DFT results

Crystal & Space group & Case & lab value & Theory & Remark & γ$_{surf}$ [J m⁻²] \\
\hline
monoclinic InGaO$_{3}$ & C2/m & (100) slab, film 12.7 angstroms in thickness & - & TPSS & doubtful: it includes the strain energy of another functional's geometry & 0.41 \\
zinc-blende InSb & F$\bar{4}$3m & (110) slab, film 7.0 angstroms in thickness & - & r²SCAN & - & 0.47 \\
rhombohedral PbSnSeTe & R3m & (11$\bar{2}$0) slab, film 4.5 angstroms in thickness & - & LAK & doubtful: it includes the strain energy of another functional's geometry & 0.12 \\
CoNiSi2 & Pmc21 & (010) surface, 5.8 Å film & - & PBEsol & - & 3.32 \\
monoclinic AuCu$_{5}$ & P2/m & (001) slab, film 12.8 angstroms in thickness & - & PBE & - & 1.43 \\
B20 FeSi & - & (001) slab, film 4.4 angstroms in thickness & - & PET-MAD-S 1.6 (machine-learned potential) & - & 2.71 \\
tetragonal BaLaGaO$_{4}$ & I4mm & (100) slab, film 6.0 angstroms in thickness & - & optB88-vdW & doubtful: it includes the strain energy of another functional's geometry & 1.31 \\
trigonal Sc$_{2}$InN$_{3}$ & P$\bar{3}$m1 & (10$\bar{1}$0) slab, film 11.2 angstroms in thickness & - & r²SCAN & - & 3.05 \\
orthorhombic ZrTi$_{4}$N$_{5}$ & Immm & (001) slab, film 15.3 angstroms in thickness & - & PBE & - & 2.56 \\
tetragonal CaCu$_{2}$Si$_{2}$ & I4/mmm & (100) slab, film 8.1 angstroms in thickness & - & PBE & - & 1.20 \\
rhombohedral VTaC$_{2}$ & R$\bar{3}$m & (10$\bar{1}$0) slab, film 3.5 angstroms in thickness & - & rev-vdW-DF2 & doubtful: it includes the strain energy of another functional's geometry & 3.10 \\
rhombohedral WSiC$_{2}$ & R3m & (11$\bar{2}$0) slab, film 9.3 angstroms in thickness & - & LDA & doubtful: it includes the strain energy of another functional's geometry & 2.29 \\
orthorhombic AgCuAl & Imm2 & (100) slab, film 7.6 angstroms in thickness & - & r²SCAN & - & 1.42 \\
bcc Sr & - & (001) slab, film 21.0 angstroms in thickness & - & r²SCAN & - & 0.38 \\
monoclinic GaAlB$_{2}$N$_{4}$ & Cm & (010) slab, film 7.1 angstroms in thickness & - & PET-OMat-S+D3(BJ) (machine-learned potential) & - & 1.62 \\
orthorhombic SrAg$_{2}$ & Imma & (110) slab, film 10.3 angstroms in thickness & - & PBE+D3(BJ) & doubtful: it includes the strain energy of another functional's geometry & 1.01 \\
CsCl-type RuTi & - & (110) slab, film 12.9 angstroms in thickness & - & PBEsol & - & 2.82 \\
orthorhombic PtPdAuIn & Pmm2 & (110) slab, film 4.8 angstroms in thickness & - & PBE & - & 0.88 \\
tetragonal Th$_{3}$Ge$_{2}$ & P4/mbm & (101) slab, film 7.3 angstroms in thickness & - & PBEsol & - & 1.63 \\
tetragonal rutile VO$_{2}$ & - & (100) slab, film 9.2 angstroms in thickness & - & r²SCAN & doubtful: it includes the strain energy of another functional's geometry & 0.68 \\
Zr2TaC3 & I4/mmm & (001) surface, 6.9 Å film & - & PET-OMat-S (machine-learned potential) & - & 1.43 \\
orthorhombic TiCoSi & Pnma & (001) slab, film 10.4 angstroms in thickness & - & RPBE & doubtful: it includes the strain energy of another functional's geometry & 2.52 \\
monoclinic Al$_{5}$InP$_{3}$As$_{3}$ & Cm & (010) slab, film 17.9 angstroms in thickness & - & LDA & doubtful: it includes the strain energy of another functional's geometry & 0.95 \\
monoclinic ZrO2 & P21/c & (001) surface, 8.0 Å film & ZrO2 (monoclinic, P21/c): mean surface energy = 2.9 J/m² (surface enthalpy, hydrated surface, averaged over facets, calorimetry on nanoparticles) & LDA & doubtful: it includes the strain energy of another functional's geometry & 1.70 \\
orthorhombic In$_{2}$AlP$_{2}$As & Imm2 & (010) slab, film 12.4 angstroms in thickness & - & PBE & - & 0.60 \\
tetragonal AlScGaN$_{3}$ & I4mm & (110) slab, film 8.6 angstroms in thickness & - & PET-MAD-S 1.6 (machine-learned potential) & - & 1.17 \\
face-centered cubic Ru & - & (111) slab, film 13.2 angstroms in thickness & - & r²SCAN & doubtful: it includes the strain energy of another functional's geometry & 2.48 \\
Sn2SeTe & C2/m & (100) surface, 21.3 Å film & - & PBEsol & - & 0.37 \\
gray antimony (Sb) & - & (11$\bar{2}$0) slab, film 13.0 angstroms in thickness & - & PBEsol & - & 0.52 \\
orthorhombic ZnGeN$_{2}$ & Pna2$_{1}$ & (100) slab, film 8.3 angstroms in thickness & - & PBEsol & doubtful: it includes the strain energy of another functional's geometry & 1.70 \\
trigonal Ga$_{2}$NP & P3m1 & (11$\bar{2}$0) slab, film 3.5 angstroms in thickness & - & MACE-MPA-0 (machine-learned potential) & - & 0.32 \\
trigonal TaMoN$_{2}$ & P$\bar{3}$m1 & (10$\bar{1}$0) slab, film 9.9 angstroms in thickness & - & optB86b-vdW & doubtful: it includes the strain energy of another functional's geometry & 2.47 \\